DFT results

Formula & Space group & Case & Functional & Remark & Result \\
\hline
Pd4Si & - & (101)-cut slab, ca. 9 Å thick & HSEsol & - & mean density of states in a window of roughly ±0.2 eV centred on EF 0.294 states/eV per atom \\
LiBaInCl6 & P312 & - & r2SCAN+SOC & doubtful: it includes the strain energy of another functional's geometry & formation enthalpy -2.04 eV per atom \\
CaCuO2 & Cmcm & neutral Cu vacancy (V_Cu), calculated in a cell of 32 atoms & r2SCAN & - & mean outward relaxation of the nearest neighbours around the defect 0.148 Å; largest host-atom relaxation distance 0.186 Å \\
C-type ytterbium disilicate & - & N atom occupying an O lattice site (N_O) (site 1 of 3), with 4.76% nitrogen & r2SCAN & doubtful & mean density of states in a window of roughly ±0.4 eV centred on EF 2.282 states/eV per atom \\
TaTi5C4Si2 & P-3m1 & neutral Ta vacancy, 48-atom cell & r2SCAN & - & mean density of states in a window of roughly ±0.4 eV centred on EF 0.296 states/eV per atom \\
Ba3Sr5Ca2Zn2 & Imm2 & - & PET-OMat-S (machine-learned potential) & - & polycrystalline shear modulus in the Voigt-Reuss-Hill approximation 8.13 GPa; E_Hill 20.24 GPa; highest zone-center phonon frequency of the computed cell 124.3 cm⁻¹; mixing enthalpy with respect to P4/mmm Ba4CaZn and P4/mmm Sr4CaZn 0.409 meV per atom; Poisson's ratio (Hill) 0.245; speed of sound (longitudinal, polycrystalline) 2.754 km s⁻¹ \\
Co2NiAg & I4/mmm & - & HSE06 & - & calculated Eg 0.00 eV \\
NiCu2Si(100) slab & I-4m2 & slab thickness = 3.6 Å & MACE-MPA-0 (machine-learned potential) & - & surface energy 1.33 J/m2 \\
Hf2S2TeSe & Imm2 & - & PET-MAD-S 1.6 (machine-learned potential) & - & formation enthalpy -1.54 eV per atom \\
Au2Cu2SnSb & I4mm & - & r2SCAN & - & mean density of states in a window of roughly ±0.2 eV centred on EF 0.291 states/eV per atom \\
tetragonal zirconia & - & Cd atom occupying a Zr lattice site (Cd_Zr), site fraction 1/16 & r2SCAN & - & energy of substitution 11.60 eV \\
Sn3Ge4 & P-1 & neutral Sn vacancy (V_Sn) (site 3 of 3), supercell size: 28 atoms, chemical potential limit: Ge-rich & r2SCAN & - & defect formation energy 2.37 eV \\